Computed values

compound, space group, case, theory, result
Ga₂Ge₂O₇, C2/c, -, "the study of doping limits (r2SCAN, against HSE06's band edges)", p-type doping limit above the valence-band top 2.21 eV; n-type doping limit below the conduction-band bottom 0.25 eV
AgBi₁₅V₁₆O₆₄, I-4m2, non-spin-polarized, r²SCAN, volume 14.2 Å³ per atom
CaZnTeS, R3m, -, r2SCAN+rVV10, density 3.69 g/cm³; energy above competing phases 211 meV/atom; cohesive energy 3.67 eV/atom
Ga15CrSi16O48, Cm, (021) surface, r²SCAN, surface energy 1.23 J/m²